{"compound": "NaPd2In", "space_group": "Cmmm, No. 65", "system": "spin-paired calculation", "method": "r2SCAN", "shear modulus [GPa]": 32.5, "E-modulus [GPa]": 87.6}
{"compound": "V2Pd", "space_group": "P4/nmm", "method": "r²SCAN, from the optical spectrum", "ω_p,intra [eV]": 3.74}
{"compound": "Na2MgPb", "space_group": "P63/mmc", "method": "r²SCAN+rVV10", "magnetization M [μB/atom]": 0.00}
{"compound": "NaYCu2O4", "space_group": "P4/mmm, No. 123", "method": "HSE06", "largest local moment [μ_B]": 0.65, "magnetization [T]": 0.00}
{"compound": "LiLuPd2", "space_group": "P4/mmm, No. 123", "method": "PBEsol", "line resistivity at 8 nm linewidth and 300 K (square cross-section) [μΩ·cm]": 15.4}
{"compound": "B2 CuBe", "method": "r²SCAN, from the optical spectrum", "ω_p,intra [eV]": 9.73}
{"compound": "MgTeO4", "space_group": "Cmmm, No. 65", "method": "r2SCAN", "density [g/cc]": 5.38, "decomposition energy (negative if stable) [meV atom⁻¹]": 21, "cohesive energy (E_coh) [eV per atom]": 4.31}
{"compound": "ThSiS", "space_group": "I4/mmm, No. 139", "method": "r²SCAN+rVV10", "bandwidth of hyperbolic dispersion [eV]": 0.81, "chroma": 1, "L*": 68, "CIE a*": -1, "b* value": 0.00, "minimum plasma energy over polarizations [eV]": 1.05}
{"compound": "HfSeS", "space_group": "F-43m, No. 216", "method": "r²SCAN+rVV10", "density [g/cc]": 6.65, "decomposition energy (negative if stable) [meV atom⁻¹]": 14, "cohesive energy (E_coh) [eV per atom]": 5.82}
{"compound": "SrBiI", "space_group": "P4/nmm, No. 129", "method": "r2SCAN", "width of the transparency window above the lowest plasmon [eV]": 0.01, "bandwidth of hyperbolic dispersion [eV]": 2.11, "chroma": 50, "L*": 78, "CIE a*": 3, "b* value": 50}
{"compound": "InTiO3", "space_group": "P-31m, No. 162", "method": "r2SCAN", "E_f [eV per atom]": -2.60}
{"compound": "La6B2N7", "space_group": "C2/m, No. 12", "method": "r²SCAN+rVV10", "E_f [eV per atom]": -1.58}